| Formula | Space group | Method | Result |
|---|---|---|---|
| intermetallic Sc2CdGa3 | P3m1 | PET-OMat-S (machine-learned potential) | mean atomic volume 19.2 A^3/atom |
| antiperovskite Na3OI | - | WC | ΔHf -1.33 eV/atom |